Simulation summary

1. amorphous Al2O3 between Mo(110) electrodes with 6.2 more O per nm², O atom (bonded to 3 Al at 1.74 to 1.93 Å; 2.8 Å from the defect's centre; 3.1 Å into the amorphous Al2O3 from the electrode's outer plane) at H on O's site (1.0 Å outside the electrode's outer plane) in a stack: LAK ΔSCF on r²SCAN geometries (remark: atoms' shifts narrowly missed their lab check; one small model of the interface; the stack has a lower, rebuilt form; the oxide's binding energies are probably too high) O 1s CEBE (zero at E_F, scale calibrated to one measured line) 531.37 eV
2. an intermediate of the gas-phase ligand exchange WOF4 + Ga(CH3)3 → WO(CH3)F3 + Ga(CH3)2F, singlet, with both the old and the new bonds, off the path: ωB97X-D3(BJ) Ga-F bond distance (bond that forms during the reaction) 2.15 angstrom, Mayer bond order of the Ga–F bond formed in the reaction 0.20
3. a shorted capacitor of polar (Pca21) Hf0.5Zr0.5O2 (111) between Ir(111) electrodes, 6 cation planes thick, ordered alloy, fcc Ir strained to fit the film, abrupt single-domain model, polarization counted from cubic fluorite, with 1/2 O removed and 1/2 N added for each outermost cation at its top interface, polarized toward the top interface: PBEsol on r²SCAN+rVV10 geometries (remark: not checked against measurements; includes any change in the interface's reconstruction) energy change from the stoichiometric interface (relative to O2 and N2 at 0 K, uncorrected) 2.42 eV per O replaced
4. amorphous mixed oxide of indium, gallium and zinc in the atomic proportions 2:3:1, Ga atom (bonded to 4 O at 1.83 to 1.85 Å), defect-free quenched configuration #6: r2SCAN meta-GGA (remark: such values missed their lab check; a learned potential made the glass) ⁷¹Ga quadrupole coupling constant (C_Q) -8.6 MHz, asymmetry parameter of the nuclear quadrupole interaction 0.53
5. Si on Hf's site near the interface of HfO2 on Si(001), 3.6 Å into the amorphous HfO2 from interface 1, the upper (001) face of Si against HfO2, at a site bonded to 8 O, Fermi level at the VBM of Si, against Si and hcp Hf: HSE06 hybrid DFT (remark: one site in one model; includes a wider rearrangement of the stack; not converged with the cell's size; a hybrid's energy for a metal is a doubtful reference; not checked against measurements) defect formation energy E_f for q = 0 1.39 eV
6. α-quartz silica (P3221, No. 154), Na-N pair (Na_i–N_O), charge -1, spin 1/2, about C1 symmetry, nucleus: O with 2 Si at 1.59 to 1.66 Å, 1.66 Å from the atom with the most spin: r²SCAN on HSE06 geometries (remark: this charge is never the stable one; in a test radical the isotropic part was over 25% off the all-electron value) isotropic ¹⁷O HFCC -16.9 MHz, axial component of the ¹⁷O hyperfine tensor, (A∥ − A_iso)/2 -1.96 MHz
7. gas-phase insertion pathway from ReCl5 + SiCl2 to Re(SiCl3)Cl4: CCSD(T)//ωB97X-D3(BJ) (remark: the same calculation in ωB97M-V missed its lab check on transition metals' reaction enthalpies; strong spin-orbit coupling is left out; an atom bridges the metal and another atom in the product) ΔH_rxn at 298 K -185.9 kJ/mol
8. amorphous mixed oxide of indium, gallium and zinc in the atomic proportions 3:1:1, O atom (bonded to 2 In and 1 Zn; to 2 In and 2 Zn without the defect; 2.29 Å from the defect) at interstitial H (charge +1; as a hydroxyl; nearest metals Zn at 2.3 Å, Zn at 2.5 Å, In at 2.6 Å, In at 2.8 Å and In at 2.8 Å): r2SCAN meta-GGA (remark: not checked against measurements; a learned potential made the glass; includes a lasting rearrangement of the glass; without the cell's charged background, about 0.2 eV higher per unit of positive charge; with the core hole its sign may differ) initial-state O 1s core-level binding energy shift relative to the O average in the defect-free film -0.30 eV, initial-state O 1s core-level binding energy shift relative to the same atom in the defect-free structure -0.20 eV